Computed values

Q: What does r2SCAN + SOC give for Ra(OH)Cl in Pnma?
A: The hole-band spin splitting is 0.00 meV, the valence-band spin-splitting coefficient α is 0.00 eV Å, the spin-splitting energy ΔE (CB) is 0.00 meV and the conduction-band spin-splitting coefficient α is 0.00 eV Å.

Task: estimate the r2SCAN + SOC result for InTi2(PO4)3 in R-3c.
Answer: hole-band spin splitting 0.00 meV, valence-band spin-splitting coefficient α 0.00 eV Å, spin-splitting energy ΔE (CB) 0.00 meV and conduction-band spin-splitting coefficient α 0.00 eV Å

Q: What does r2SCAN + SOC give for scandium oxide in R-3c?
A: The hole-band spin splitting is 0.00 meV, the valence-band spin-splitting coefficient α is 0.00 eV Å, the spin-splitting energy ΔE (CB) is 0.00 meV and the conduction-band spin-splitting coefficient α is 0.00 eV Å.

Q: What does r2SCAN + SOC give for Na2SeI6 in R-3?
A: The hole-band spin splitting is 0.00 meV, the valence-band spin-splitting coefficient α is 0.00 eV Å, the spin-splitting energy ΔE (CB) is 0.00 meV and the conduction-band spin-splitting coefficient α is 0.00 eV Å.